{"compound": "ordered TiGe0.25Si1.75 (110) surface", "space_group": "#2", "system": "Ge (out of TiGe) termination above Ti (out of TiGe) and Si", "method": "r²SCAN", "work function [eV]": 4.53}
{"compound": "PtSnTe", "space_group": "#29", "system": "electron self-trapping", "method": "r²SCAN", "remark": "no self-trapped carrier was found", "trapping energy [eV]": 0.00}
{"compound": "NbCoP (210) surface", "space_group": "#62", "system": "P termination above Nb", "method": "r²SCAN", "outer atoms move out from slab middle (P) [Å]": 0.01}
{"compound": "TiMo2AlC2 (0001) surface", "space_group": "#194", "system": "Mo termination above C", "method": "r²SCAN", "work function [eV]": 4.71}
{"compound": "BaZnSnS4", "space_group": "Fdd2", "system": "interstitial H, in the growth that favours it most", "method": "r2SCAN+rVV10 with HSE06 band edges", "formation energy with Fermi level at valence band top (charge +1) [eV]": -0.50, "formation energy with Fermi level at valence band top (charge 0) [eV]": 2.06, "formation energy with Fermi level at valence band top (charge -1) [eV]": 3.77}
{"compound": "Na2Mn3Cl8 (10-11) surface", "space_group": "#166", "system": "a half layer of Cl termination above Na, from the bulk band edges", "method": "r2SCAN+U", "electron affinity [eV]": 3.09}
{"compound": "zinc-blende SiGe", "space_group": "F-43m", "system": "As on Si's site next to P on Ge's site, an ordered alloy", "method": "HSE06", "remark": "As_Si–P_Ge(+2) can rearrange into a lower defect; As_Si–P_Ge can rearrange into a lower defect", "binding energy (positive if they attract) (As_Si(+1) + P_Ge(+1) → As_Si–P_Ge(+2)) [eV]": -0.72}
{"compound": "β-Sr2SiO4", "space_group": "P21/c", "system": "N on O's site, site 4e at 0.29 0.0 0.57", "method": "r2SCAN with HSE06 band edges", "zero phonon line (electron capture at charge 0) [eV]": 3.35, "relaxation energy (electron capture at charge 0) [eV]": 1.40, "mean phonon energy (electron capture at charge 0) [meV]": 62, "lower bound on the Huang Rhys factor (electron capture at charge 0)": 22.6, "classical barrier to nonradiative capture (electron capture at charge 0) [eV]": 0.69, "emission peak if radiative (electron capture at charge 0) [eV]": 1.96}
{"compound": "ThSb", "space_group": "Fm-3m", "system": "(110) surface, ending in ThSb over ThSb", "method": "r2SCAN+rVV10", "outer atoms move out from slab middle (Th) [Å]": -0.26, "outer atoms move out from slab middle (Sb) [Å]": 0.14}
{"compound": "MnxCo1−xSn2 (x = 0.25)", "space_group": "#140", "system": "random substitutional alloy", "method": "r²SCAN", "mean nearest neighbour distances (Mn–Mn) [Å]": 2.75, "mean nearest neighbour distances (Mn–Co) [Å]": 2.66, "mean nearest neighbour distances (Mn–Sn) [Å]": 2.82, "mean nearest neighbour distances (Co–Co) [Å]": 2.78, "mean nearest neighbour distances (Co–Sn) [Å]": 2.75}
{"compound": "Cu(TixCo1−x)2S4 (x = 0.75)", "space_group": "#227", "system": "random substitutional alloy", "method": "r²SCAN", "volume [Å³ per atom]": 17.2}
{"compound": "K6CoS4", "space_group": "P63mc", "system": "(11-20) surface, ending in K over KS, from the bulk band edges", "method": "r2SCAN+rVV10", "electron affinity [eV]": 0.60}
{"compound": "Ca5InAl2 (101) surface", "space_group": "#140", "system": "Ca termination above In", "method": "r²SCAN", "work function [eV]": 2.93}
{"compound": "YSc3O6", "space_group": "#11", "system": "substitutional Mg impurity at the Sc site, on the 2e position, fractional coordinates 0.45, 0.25, 0.33", "method": "r2SCAN with HSE06 band edges", "unpaired electrons (charge +1)": 0.00, "unpaired electrons (charge 0)": 1, "unpaired electrons (charge -1)": 0.00}
{"compound": "Ba2Cu(PO4)2 (20-1) surface", "space_group": "#12", "system": "Ba termination above O, from the bulk band edges", "method": "HSE06", "ionization potential [eV]": 5.70}
{"compound": "ordered InAs0.25P0.75", "space_group": "#38", "method": "r2SCAN+rVV10", "energy above hull [meV/atom]": 4, "cohesive energy [eV/atom]": 3.39, "density [g/cm³]": 4.98}